reaction SiH3CH3* → CH3* + SiH3* on Si-terminated PtSi(011) (axes b < a < c) precovered with 3.8 CH2CHCH2 per nm², surface cell area 1.58 nm² by harmonic transition-state theory on optB88-vdW//rev-vdW-DF2 (remark: the same calculation in rev-vdW-DF2 missed its lab check on clean surfaces' barriers; the barrier may be too high, as the path starts above the reactants' lowest state) => lg(k_fwd/s⁻¹) at 200 °C -12.2, lg(k_fwd/s⁻¹) at 300 °C -8.2, lg(k_fwd/s⁻¹) at 400 °C -5.3, log10 of the reverse rate constant in s⁻¹ at 300 °C, per site at unit coverages -13.3, log10 of the reactive sticking probability at 300 °C, assuming no blocking by the layer -19.3
the reaction BH3* → BH2* + H* on Rh(211) precovered with 10.3 B per nm², 1.07 nm² cell by harmonic transition-state theory on rev-vdW-DF2 (remark: this method missed its lab check on clean surfaces' barriers) => lg(k_fwd/s⁻¹) at 200 °C 10.4, lg(k_fwd/s⁻¹) at 300 °C 11.0, lg(k_fwd/s⁻¹) at 400 °C 11.4, log10 of the reverse rate constant in s⁻¹ at 300 °C, per site at unit coverages 6.9, log10 of the reactive sticking probability at 300 °C 0.0
NH2N* dissociation to NH2* + N* at the (111) surface of platinum by harmonic transition-state theory on RPBE//rev-vdW-DF2 => lg(k_fwd/s⁻¹) at 200 °C 2.3, lg(k_fwd/s⁻¹) at 300 °C 4.2, lg(k_fwd/s⁻¹) at 400 °C 5.5, log10 of the reverse rate constant in s⁻¹ at 300 °C, per site at unit coverages 1.4
elementary step CH3CH2I* ⟶ CH3CHI* + H* on a Ru(0001) surface precovered with 2,4-dimethylpentadienyl (C7H11) at 1.3 nm⁻², 1.59 nm² cell, dmpd: 2,4-dimethylpentadienyl by harmonic transition-state theory on optB88-vdW//rev-vdW-DF2 (remark: the same calculation in rev-vdW-DF2 missed its lab check on clean surfaces' barriers; only an estimate, as no saddle converged; further bonds break past the saddle) => lg(k_fwd/s⁻¹) at 200 °C 3.4, lg(k_fwd/s⁻¹) at 300 °C 5.1, lg(k_fwd/s⁻¹) at 400 °C 6.2, log10 of the reverse rate constant in s⁻¹ at 300 °C, per site at unit coverages 5.0
*N2H4 → *NH2NH + *H on Mo(321) predosed with fluorine to 10.8 atoms nm⁻², surface cell area 1.11 nm² by harmonic transition-state theory on r²SCAN+rVV10//rev-vdW-DF2 (remark: the same calculation in rev-vdW-DF2 missed its lab check on clean surfaces' barriers; the layer rearranges into a higher form than its reference, and a lower one may exist) => lg(k_fwd/s⁻¹) at 200 °C 4.9, lg(k_fwd/s⁻¹) at 300 °C 6.2, lg(k_fwd/s⁻¹) at 400 °C 7.1
CF_ad → Cad + F_ad on the (100) surface of Ir by harmonic transition-state theory on rev-vdW-DF2 (remark: this method missed its lab check on barriers) => lg(k_fwd/s⁻¹) at 200 °C -0.5, lg(k_fwd/s⁻¹) at 300 °C 1.8, lg(k_fwd/s⁻¹) at 400 °C 3.5, log10 of the reverse rate constant in s⁻¹ at 300 °C, per site at unit coverages 1.5
the reaction CHCHCCHCH* → CHCHCCHC* + H* on Al/Cu-terminated η2-CuAl(001) (axes b < c < a) by harmonic transition-state theory on r²SCAN+rVV10//rev-vdW-DF2 (remark: the same calculation in rev-vdW-DF2 missed its lab check on barriers) => lg(k_fwd/s⁻¹) at 200 °C -6.9, lg(k_fwd/s⁻¹) at 300 °C -3.3, lg(k_fwd/s⁻¹) at 400 °C -0.8, log10 of the reverse rate constant in s⁻¹ at 300 °C, per site at unit coverages 5.1
reaction Co(Me-amd)2* → Co(Me-amd)* + Me-amd* on Si-terminated CoSi2(111) precovered with 8.1 H per nm², 1.49 nm² cell, Me-amd: N,N'-dimethylacetamidinate by harmonic transition-state theory on optB88-vdW//rev-vdW-DF2 (remark: the same calculation in rev-vdW-DF2 missed its lab check on clean surfaces' barriers; it may split as it lands; the layer has a lower arrangement that the search missed; the saddle has no imaginary mode on a rigid slab; may be too fast, as any rise to the separated fragments isn't counted) => lg(k_fwd/s⁻¹) at 200 °C 5.8, lg(k_fwd/s⁻¹) at 300 °C 6.9, lg(k_fwd/s⁻¹) at 400 °C 7.6
Al(CH3)2F* fragmentation step giving Al(CH3)F* + CH3* on a CoAl(110) slab with an Al/Co mixed termination by harmonic transition-state theory on optB88-vdW//rev-vdW-DF2 (remark: the same calculation in rev-vdW-DF2 missed its lab check on barriers) => lg(k_fwd/s⁻¹) at 200 °C 9.2, lg(k_fwd/s⁻¹) at 300 °C 9.7, lg(k_fwd/s⁻¹) at 400 °C 10.1, log10 of the reverse rate constant in s⁻¹ at 300 °C, per site at unit coverages 4.3, log10 of the reactive sticking probability at 300 °C 0.0
reaction MoF5* + H* → MoF4* + HF* on Si-terminated tetragonal MoSi2(112) precovered with 7.3 H per nm², surface cell area 1.24 nm² by harmonic transition-state theory on rev-vdW-DF2 (remark: this method missed its lab check on clean surfaces' barriers; the surface itself rearranges; the layer rearranges into a higher form than its reference, and a lower one may exist; the path may rise further; only an estimate, as no saddle converged; may be too fast, as any rise to the separated fragments isn't counted; further bonds break past the saddle) => log10 of the forward rate constant in s⁻¹ at 200 °C, per site at unit coverages -5.5, log10 of the forward rate constant in s⁻¹ at 300 °C, per site at unit coverages -2.2, log10 of the forward rate constant in s⁻¹ at 400 °C, per site at unit coverages 0.2
the reaction Si2H6* + Cl* → SiH3SiH2* + HCl* on Si-terminated tetragonal WSi2(112) precovered with 8.0 Cl per nm², 1.24 nm² cell by harmonic transition-state theory on RPBE//rev-vdW-DF2 (remark: the surface itself rearranges; the layer rearranges into a lower form than its reference; the layer has a lower arrangement that the search missed; the barrier may be too high, as the path starts above the reactants' lowest state; the layer rearranges into a higher form than its reference, and a lower one may exist; may include a further rebuilding of the surface) => log10 of the forward rate constant in s⁻¹ at 200 °C, per site at unit coverages -18.9, log10 of the forward rate constant in s⁻¹ at 300 °C, per site at unit coverages -13.6, log10 of the forward rate constant in s⁻¹ at 400 °C, per site at unit coverages -9.9
reaction TiI4* → TiI3* + I* on Al-terminated γ-TiAl(110) precovered with 3.7 CH3CH(CH2)CH3 per nm², surface cell area 1.37 nm² by harmonic transition-state theory on RPBE//rev-vdW-DF2 (remark: the surface itself rearranges; an adsorbed state may be short-lived; the layer rearranges into a higher form than its reference, and a lower one may exist; may include a further rebuilding of the surface; may be too fast, as any rise to the separated fragments isn't counted; DFT didn't follow the whole path; the reactant is unbound in this method, so this means little) => lg(k_fwd/s⁻¹) at 200 °C -16.7, lg(k_fwd/s⁻¹) at 300 °C -11.8, lg(k_fwd/s⁻¹) at 400 °C -8.3
TiBr4* → TiBr3* + Br* on the Al-terminated Al3Ti(110) surface with 7.1 CH3/nm² preadsorbed, surface cell area 1.4 nm² by harmonic transition-state theory on r²SCAN+rVV10//rev-vdW-DF2 (remark: the same calculation in rev-vdW-DF2 missed its lab check on clean surfaces' barriers; an adsorbed state may be short-lived; the layer has a lower arrangement that the search missed; the search may have missed a lower arrangement of the layer; the layer is metastable; getting through the layer probably has a higher barrier; may be too fast, as any rise to the separated fragments isn't counted) => lg(k_fwd/s⁻¹) at 200 °C 0.9, lg(k_fwd/s⁻¹) at 300 °C 2.7, lg(k_fwd/s⁻¹) at 400 °C 4.0
the reaction Zr(CH3)(Cp)* → Zr(CH3)* + (Cp)* on Al-terminated D023-ZrAl3(110) by harmonic transition-state theory on RPBE//rev-vdW-DF2 => lg(k_fwd/s⁻¹) at 200 °C -9.7, lg(k_fwd/s⁻¹) at 300 °C -5.5, lg(k_fwd/s⁻¹) at 400 °C -2.5, log10 of the reverse rate constant in s⁻¹ at 300 °C, per site at unit coverages 2.8
reaction SiH3Cl* → SiH2Cl* + H* on Si-terminated IrSi(011) (axes b < a < c) precovered with 2.5 CH2CHCH2 per nm², surface cell area 1.57 nm² by harmonic transition-state theory on optB88-vdW//rev-vdW-DF2 (remark: the same calculation in rev-vdW-DF2 missed its lab check on clean surfaces' barriers; the layer rearranges into a higher form than its reference, and a lower one may exist; DFT didn't follow the whole path) => lg(k_fwd/s⁻¹) at 200 °C 6.7, lg(k_fwd/s⁻¹) at 300 °C 7.5, lg(k_fwd/s⁻¹) at 400 °C 8.0, log10 of the reverse rate constant in s⁻¹ at 300 °C, per site at unit coverages -7.3, log10 of the reactive sticking probability at 300 °C, assuming no blocking by the layer -4.5
SiH3Cl* → SiH2Cl* + H* on the Si-terminated NbSi2(10-12) surface with 7.8 CH3/nm² preadsorbed, surface cell area 1.53 nm² by harmonic transition-state theory on rev-vdW-DF2 (remark: this method missed its lab check on clean surfaces' barriers; the surface itself rearranges; the layer rearranges into a higher form than its reference, and a lower one may exist; may include a further rebuilding of the surface) => lg(k_fwd/s⁻¹) at 200 °C 13.0, lg(k_fwd/s⁻¹) at 300 °C 13.0, lg(k_fwd/s⁻¹) at 400 °C 13.1, log10 of the reverse rate constant in s⁻¹ at 300 °C, per site at unit coverages 8.3
reaction NiCpN* → NiN* + (Cp)* on Al-terminated NiAl(100) by harmonic transition-state theory on rev-vdW-DF2 (remark: this method missed its lab check on barriers; no saddle, and the path may rise further) => lg(k_fwd/s⁻¹) at 200 °C 9.6, lg(k_fwd/s⁻¹) at 300 °C 10.2, lg(k_fwd/s⁻¹) at 400 °C 10.6, log10 of the reverse rate constant in s⁻¹ at 300 °C, per site at unit coverages 7.6
the reaction SiCl2* → SiCl* + Cl* on Si-terminated Mo3Si(110) precovered with 8.9 C per nm², 1.35 nm² cell by harmonic transition-state theory on RPBE//rev-vdW-DF2 (remark: the surface itself rearranges; an adsorbed state may be short-lived; the saddle has no imaginary mode on a rigid slab; may include a further rebuilding of the surface) => lg(k_fwd/s⁻¹) at 200 °C 9.8, lg(k_fwd/s⁻¹) at 300 °C 10.4, lg(k_fwd/s⁻¹) at 400 °C 10.8
the reaction Al(CH3CH(CH2)CH3)2* + NiCl2* → Al(CH3CH(CH2)CH3)2Cl* + NiCl* on Al-terminated Ni2Al3(10-11) by harmonic transition-state theory on RPBE//rev-vdW-DF2 (remark: a lower path, on which other bonds change too, may exist) => log10 of the forward rate constant in s⁻¹ at 200 °C, per site at unit coverages 4.6, log10 of the forward rate constant in s⁻¹ at 300 °C, per site at unit coverages 6.1, log10 of the forward rate constant in s⁻¹ at 400 °C, per site at unit coverages 7.1, log10 of the reverse rate constant in s⁻¹ at 300 °C, per site at unit coverages 6.6
H2O(ads) → OH(ads) + H(ads) on Ti5Si3(0001) with mixed Si/Ti termination by harmonic transition-state theory on rev-vdW-DF2 (remark: this method missed its lab check on barriers; the program warned about an electronic state) => lg(k_fwd/s⁻¹) at 200 °C 10.8, lg(k_fwd/s⁻¹) at 300 °C 11.1, lg(k_fwd/s⁻¹) at 400 °C 11.3, log10 of the reverse rate constant in s⁻¹ at 300 °C, per site at unit coverages -13.2, log10 of the reactive sticking probability at 300 °C 0.0
SiH4* → SiH3* + H* on Ru/Si-terminated CsCl-type RuSi(110) with 13.4 O/nm² preadsorbed, surface cell area 0.97 nm² by harmonic transition-state theory on rev-vdW-DF2 (remark: this method missed its lab check on clean surfaces' barriers; the surface itself rearranges; the layer rearranges into a lower form than its reference; it may split as it lands; the layer has a lower arrangement that the search missed; counts from the reactant's rearranged layer; the top may be too high, as its layer is in a higher form than the reactant's; may include a further rebuilding of the surface; DFT didn't follow the whole path; an earlier saddle may be higher) => lg(k_fwd/s⁻¹) at 200 °C 5.0, lg(k_fwd/s⁻¹) at 300 °C 6.0, lg(k_fwd/s⁻¹) at 400 °C 6.6
dissociation of adsorbed cyclopentadienylaluminium dichloride into adsorbed AlCpCl and an adsorbed Cl atom on the (110) surface of Al/Ir-terminated IrAl by harmonic transition-state theory on RPBE//rev-vdW-DF2 (remark: an adsorbate's ring lies on the surface, and has nearly left its metal; the saddle has no imaginary mode on a rigid slab) => lg(k_fwd/s⁻¹) at 200 °C 7.8, lg(k_fwd/s⁻¹) at 300 °C 8.6, lg(k_fwd/s⁻¹) at 400 °C 9.2, log10 of the reverse rate constant in s⁻¹ at 300 °C, per site at unit coverages 8.0
reaction HfNF* + H* → HfN* + HF* on Hf/N-terminated HfN(100) by harmonic transition-state theory on RPBE//rev-vdW-DF2 (remark: freeing the products takes more than this barrier; a lower minimum lies just before the saddle; only an estimate, as no saddle converged; a reactant or product has no intact minimum) => log10 of the forward rate constant in s⁻¹ at 200 °C, per site at unit coverages -15.5, log10 of the forward rate constant in s⁻¹ at 300 °C, per site at unit coverages -10.5, log10 of the forward rate constant in s⁻¹ at 400 °C, per site at unit coverages -6.9
reaction Ti(CH3)2Cp2* + H* → Ti(CH3)Cp2* + CH4* on Si-terminated C49-TiSi2(021) (axes a < c < b) by harmonic transition-state theory on rev-vdW-DF2 (remark: this method missed its lab check on barriers; the saddle is only one stage's, and another may be higher; the barrier may be far too high, as the path may not begin at the reactant's lowest pose; DFT didn't follow the whole path) => log10 of the forward rate constant in s⁻¹ at 200 °C, per site at unit coverages -0.7, log10 of the forward rate constant in s⁻¹ at 300 °C, per site at unit coverages 1.9, log10 of the forward rate constant in s⁻¹ at 400 °C, per site at unit coverages 3.8, log10 of the reverse rate constant in s⁻¹ at 300 °C, per site at unit coverages -1.5